crystal	case	method	shortest Ni-Cu distance from the solute [Å]	Bader charge of the Ni solute [e]	Voronoi volume of the Ni solute [Å³]
Ni-doped Σ13 (320)[001] symmetric tilt grain boundary in fcc Cu	most energetically favourable site, 1 impurity atom per 0.69 nm²	r2SCAN	2.35	-0.09	11.1